Crystal  Case  Method  Remark  Quadrupole coupling C_Q of ⁶⁷Zn [MHz]  Field-gradient asymmetry η
amorphous In-Ga-Zn oxide (In:Ga:Zn = 5:1:6)  Zn atom (bonded to 4 O; 3.45 Å from the defect) at an O vacancy holding one H (charge -1; as H on metal; the missing O was bonded to 1 In and 3 Zn; nearest metals Zn at 1.6 Å, Zn at 1.8 Å, In at 2.0 Å, Zn at 2.2 Å and Zn at 3.1 Å)  r2SCAN  such values missed their lab check; a learned potential made the glass; it may ionize in a larger cell; metals trap two of the electrons, and in HSE06 such forms are almost never as stable as charge +1; the sign means little, as η is near 1  -11.9  0.98